Q: What does r2SCAN give for GaAlO<sub>2</sub> (Cc)?
A: The average distance between Ga and its 3 nearest neighbours is 1.936 Å and the average distance between Al and its 3 nearest neighbours is 1.777 Å.